Hf₂TaVS₄Se₄ (No. 12) | rVV10 | formation energy -1.14 eV per atom
InHHfF₆ (No. 1) | DFT (PBEsol) (remark: without LO-TO splitting) | highest zone-center phonon 1576 cm⁻¹